Simulation summary

HSE predicts that Cl on C's site next to Ti on Si's site in 4H-SiC in P63mc (4H polytype, charge +1, spin 1, on the quasi-cubic site of C and the quasi-cubic site of Si, about Cs symmetry, nucleus: Si with 3 C at 1.83 to 1.84 Å and 2 Si at 2.61 to 2.62 Å, 4.14 Å from the atom with the most spin) (remark: the ground state is unsure; the isotropic part lacks core polarization) has a ²⁹Si a_iso of -64.5 MHz and a ²⁹Si anisotropic hyperfine parameter b (with A∥ = a + 2b) of -26.6 MHz.